rev-vdW-DF2 run on BOC(CF₃)(CHC(CF₃)(O))(ads) on Ir(111) finished: d_min(B–Ir), adsorbate B to surface Ir = 2.10 Å, d_min(C–Ir), adsorbate C to surface Ir = 2.13 Å, d_min(O–Ir), adsorbate O to surface Ir = 2.00 Å, adsorbate B–O bond length = 1.38 Å, d_max(O-C) within the adsorbate = 1.46 Å, longest C–C bond in the adsorbed species = 1.56 Å
optB88-vdW//rev-vdW-DF2 run on CO on Rh(111) in the presence of 9.9 nm⁻² of preadsorbed CO, 1.01 nm² cell (remark: the same calculation in rev-vdW-DF2 missed its lab check on clean surfaces) finished: Ead (negative = bound) = -1.50 eV, ΔE_ads relative to the clean surface (positive = weaker adsorption) = 0.50 eV